First-principles data

crystal  space group  case  theory  remark  result  experimental value
beta-trisilicon tetranitride  P63/m, No. 176  C-on-N substitution (site 2 of 2), sublattice concentration 1/16  DFT (LDA)  doubtful: it includes the strain energy of another functional's geometry  substitution energy 4.39 eV  -
monoclinic Sn3S2Se4  C2/m, No. 12  -  PBE+rVV10L  -  computed band gap 0.61 eV  -
Ag11CuSn4  Fmm2  Ga substituting for Sn (site 1 of 2), 1 in 8  vdW-DF-cx  doubtful: it includes the strain energy of another functional's geometry  substitution energy 0.02 eV  -
β-hafnium chloronitride  -  freestanding sheet, 1-layer  PBE+D3(BJ)  -  cleavage energy 0.29 J/m^2  -
cubic indium mononitride  -  (110) face, 10.6 Å thick film  r2SCAN+D3(BJ)  -  electron affinity χ 4.78 eV  InN (P63mc): electron affinity 5.8 eV
TiSiO4  Cmmm  -  PW91  -  computed minimum direct energy gap 1.100 eV  -
tetragonal Al2CoCu  P4/mmm, No. 123  (110) face, 6.0 Å thick film  DFT (LDA)  doubtful: it includes the strain energy of another functional's geometry  γ_surf 1.92 J/m^2  -
tetragonal IrCuAl4  I422, No. 97  (100) face, 9.1 Å thick film  DFT-PBE  -  workfunction 4.23 eV  -